DFT results

tetragonal BaPtSi3 (space group I4mm) was studied in hybrid DFT (HSE06), where its volume equals 19 Å³ per atom.

orthorhombic LiGaSeS (space group I2_12_12_1) was studied in SevenNet-l3i5+D3(BJ) (machine-learned potential), where its volume equals 21 Å³ per atom.

Within r²SCAN+rVV10, monoclinic CsRbLiSb (space group P2_1/m) is found to have a formation energy of -0.6 eV per atom.

Within PET-OMat-S (machine-learned potential), trigonal Ga4Al2N5Sb (space group P3m1) (remark: without LO-TO splitting) is found to have a highest zone-center phonon frequency of 683 cm⁻¹.

Au3BiSe4 (space group C2/m) was studied in WC, where its density of states within about 0.2 eV of the Fermi level equals 0.286 states/eV per atom.

Within WC, CrRh4 (space group I4/m) (-1% uniaxial strain along [100]) is found to have a theoretical band gap of 0.0 eV.

SrFePtP2 (space group I-4m2) was studied in LAK, where its volume equals 18 Å³ per atom.

tetragonal ZnCu2Cl4 (space group I-42m) (at 16 GPa) was studied in BEEF-vdW, where its volume equals 17 Å³ per atom.

Within DFT (r2SCAN), orthorhombic Y3Zr (space group Pmm2) is found to have a resistivity at 300 K of 79 μΩ cm.

trigonal SrYAu2Ga2 (space group P-3m1) was studied in LDA+U, where its theoretical band gap equals 0.0 eV.

orthorhombic Al3NP2 (space group C222) was studied in DFT-LDA (remark: doubtful: the gap is so narrow that the bands may be crossed or inverted), where its theoretical smallest direct gap equals 0.290 eV.

monoclinic Zn8SnGe3O16 (space group Cm) was studied in r²SCAN+D3(BJ) (remark: doubtful), where its hole mass (harmonic mean over directions) equals 1.225 m_e.

Within RPA@PBEsol, RuCu2Al (space group F-43m) (remark: doubtful: it includes the strain energy of another functional's geometry) is found to have a formation energy of -0.2 eV per atom.

Within PET-OMAD-S (machine-learned potential), cubic AlB3N4 (space group P-43m) (+3% uniaxial strain along [111]) is found to have an energy relative to the unstrained cell of 11.59 meV/atom and a uniaxial stress, positive in tension of 17.53 GPa.

hexagonal Os2B3 (space group P6_3/mmc) was studied in DFT (r2SCAN), where its resistivity from phonons at 300 K (in the basal plane) equals 7.904 μΩ cm, its resistivity from phonons at 300 K (along c) equals 19.49 μΩ cm, its electron-phonon coupling constant λ equals 0.229 and its electrons' mean free path at 300 K equals 17.65 nm.

triclinic In6Te3Se2S (space group P1) was studied in PBEsol+D3, where its hole mass (harmonic mean over directions) equals 0.233 m_e.